Calculated properties

Within LDA, C$_{17}$H$_{10}$FN$_{3}$O$_{2}$ [P-1, no. 2] is found to have a computed energy gap of 2.14 eV.

Within HSE06, Al$_{2}$As$_{3}$Na$_{2}$ [P2$_{1}$/c, no. 14] (+2.4% biaxial (010) strain at constant perpendicular cell length) is found to have a computed energy gap of 1.86 eV.